DFT results

HSEsol predicts that a (001)-oriented CuLa2NiPd surface [P2_1/m] (14.0 Å film) has a computed band gap of 0.00 eV. PBEsol gives Cl6Cu2LaTl [R-3] a computed band gap of 2.66 eV. HISS+SOC gives O3PtSr [Cmcm] a computed band gap of 3.79 eV. HSE06 predicts that Pd3AgTe [P21/m] has a computed band gap of 0.00 eV. PBEsol+SOC gives Au2GaZr [Fm-3m] a computed band gap of 0.00 eV. HSE06 gives a (001)-oriented Cu2In2Sn surface [C2/c] (5.7 Å film) a computed band gap of 0.00 eV. MN12-SX gives Fr2Sb3 [Fmmm] a computed band gap of 0.52 eV. PBEsol+SOC gives a (110)-oriented AlCuMnPt surface [F-43m] (4.2 Å film) a computed band gap of 0.00 eV. PBEsol+DMFT gives Al3Co2PtZr3 [P-62m] a computed band gap of 0.00 eV. PBEsol gives Ag3BiCsRb2Sb [R3m] a computed band gap of 1.05 eV. r2SCAN gives the (11-20) surface of BaAgBi [P-6m2] (4.9 Å film) a computed band gap of 0.47 eV. GW (G0W0@r2SCAN) gives a (001)-oriented thallous chloride surface [Fm-3m] (15.8 Å film) a computed band gap of 4.54 eV. In experiments on bulk TlCl (cubic, Pm-3m), the band gap is 3.2 eV. r2SCAN predicts that kermesite (antimony oxysulfide) has a computed band gap of 1.47 eV. r2SCAN0 predicts that ilmenite magnesium metastannate has a computed band gap of 5.77 eV. Measurements on MgSnO3 (phase not stated) find an optical gap of 3.38 eV (film, direct allowed, spray-deposited from 1:1 Mg:Sn solution, annealed at 500 C, Tauc plot). HSE03 predicts that a (100)-oriented film of AgGaSc (about 9 Å thick ({11-20} on the underlying hexagonal axes), with Au for the outermost Ag) has a computed band gap of 0.00 eV. HISS gives a (001)-oriented Au2Ni surface [C2/m] (6.7 Å film) a computed band gap of 0.00 eV. HSE06 gives Bi2Mg [C2/m] a computed band gap of 0.00 eV. HSE06 gives Al5AsGaN5 [Cm] (remark: doubtful) a computed band gap of 0.25 eV. HSE06 predicts that a (001)-oriented InO4Ru surface [P2/c] (5.2 Å film) (remark: not the ground state) has a computed band gap of 1.53 eV. HSE06 gives a (010)-oriented AgCsS3 surface [C2/c] (12.9 Å film) a computed band gap of 2.43 eV. LDA gives Ag2Pd5 [C2/c] a computed band gap of 0.00 eV. HSE06 gives a (10-10)-oriented Al3As2P surface [P6_3mc] (10.3 Å film) a computed band gap of 2.17 eV. HISS gives a (010)-oriented AsCsPb surface [R3m] (19.6 Å film) a computed band gap of 0.73 eV. HISS predicts that AgAuSb2Sn2 [P-4m2] has a computed band gap of 0.00 eV.